ZrCp(NMe2)3 adsorbed on a free monolayer of WSe2, coverage 0.66 per nm², intact by rev-vdW-DF2//r²SCAN+rVV10 (remark: not checked against measurements) => Ead (negative values indicate attraction to the surface) -0.68 eV
HfF4(-111) facet, reaction Hf(hfac)3* + F* → Hf vacancy + HfF(hfac)3(g) at a top Hf atom (originally bonded to 6 F), surface unit cell of 1.78 nm² by ωB97M-V//r²SCAN+rVV10 (remark: not checked against measurements; a state may be metastable) => E_des of the etch product 3.06 eV